Simulation summary

LAK on r2SCAN geometries predicts that an O atom (bonded to 1 Ga and 2 Zn; 3.81 Å from the defect) at an O vacancy holding one H (charge -1; as H on metal; the missing O was bonded to 2 In and 1 Ga; nearest metals Ga at 1.7 Å, In at 1.8 Å, In at 2.2 Å, Ga at 3.1 Å and Ga at 3.4 Å) in amorphous indium gallium zinc oxide with an atomic ratio of In:Ga:Zn = 3:2:1 (remark: such values missed their lab check; a learned potential made the glass; it may ionize in a larger cell; metals trap two of the electrons, and in HSE06 such forms are almost never as stable as charge +1) has a ¹⁷O quadrupolar coupling constant C_Q of 4.73 MHz. r²SCAN gives an O atom (bonded to 2 In and 1 Ga; 2.60 Å from the defect) at an O vacancy holding one H (charge -1; as H on metal; the missing O was bonded to 2 In and 1 Ga; nearest metals Ga at 1.6 Å, In at 1.9 Å, In at 2.4 Å, In at 3.1 Å and Ga at 3.1 Å) in amorphous oxide of In and Ga in the atomic ratio 2:1 (remark: such values missed their lab check; a learned potential made the glass; metals trap two of the electrons, and in HSE06 such forms are almost never as stable as charge +1; the sign means little, as η is near 1) a ¹⁷O quadrupolar coupling constant C_Q of -4.03 MHz and an EFG asymmetry parameter η of 1. LAK on r2SCAN geometries predicts that an O atom (bonded to 2 In and 2 Ga at 1.90 to 2.29 Å) in amorphous In-Ga oxide (In:Ga = 1:2) (defect-free, quenched sample 5) (remark: such values missed their lab check; a learned potential made the glass; the sign means little, as η is near 1) has a ¹⁷O quadrupolar coupling constant C_Q of 3.07 MHz. r2SCAN with semicore states gives an O atom (bonded to 2 In and 2 Zn at 2.00 to 2.52 Å) in amorphous In-Ga-Zn oxide (In:Ga:Zn = 5:1:6) (defect-free, quenched sample 6) (remark: such values missed their lab check; a learned potential made the glass) a ¹⁷O quadrupolar coupling constant C_Q of 6.40 MHz.